First-principles data

crystal & case & theory & remark & result \\
\hline
clean β-Ga₂O₃(010) & ordered monolayer of the thiol C4H10S (R-SH → RS* + H*, R = butyl, H* on a surface anion), 4.37 molecules per nm², 3 per cell & optB88-vdW on rev-vdW-DF2 geometries & this kind of calculation missed its lab check; such changes were mostly too negative & change in work function after coating, taken as the vacuum-level step with band bending neglected -1.48 eV \\
clean Ag(111) single-crystal surface & ordered monolayer of the phosphonic acid C2H7O3P (R-PO(OH)2 → RPO3H* + ½ H2, R = ethyl), 3.47 molecules per nm², 1 per cell & rev-vdW-DF2 & this kind of calculation missed its lab check; such changes were mostly too negative & work function change upon coating -0.53 eV \\
pristine m-ZrO₂(001) & ordered monolayer of the amine C6H7N (R-NH2 → RNH2*, R = phenyl), 3.73 molecules per nm², 1 per cell & r2SCAN+rVV10 on rev-vdW-DF2 geometries & this kind of calculation missed its lab check; such changes were mostly too negative; the surface may rebuild to a lower form & change in work function after coating, taken as the vacuum-level step with band bending neglected -1.68 eV \\
clean Ir(111) single-crystal surface & ordered monolayer of the phosphonic acid C6H6F9O3P (R-PO(OH)2 → RPO3H* + ½ H2, R = 1H,1H,2H,2H-perfluorohexyl), 3.14 molecules per nm², 2 per cell & optB88-vdW on rev-vdW-DF2 geometries & this kind of calculation missed its lab check; such changes were mostly too negative; noisy by about 0.05 eV & work function change upon coating -0.29 eV \\